Calculations on 4H-SiC (P63mc) doped with 7.6×10²⁰ cm⁻³ Pb (1.56% of the C sublattice) (neutral dopants periodically arranged on hexagonal sites (4 Si neighbors, symmetry 3m), undoped lattice constants from r2SCAN, SOC omitted) with r2SCAN meta-GGA (remark: not checked against measurements; another form is close in energy, and other methods may prefer it) yield a calculated mean energy of the Pb p level in the gap above the valence band edge of 0.94 eV, a calculated minimum energy of the Pb p in-gap band above the VBM of 0.73 eV, a calculated lead p gap-level top above the VBM of 1.26 eV, an occupancy of the Pb p level in the band gap of 100 % and a percentage of the Pb p defect level within the gap projected onto Pb of 31 %.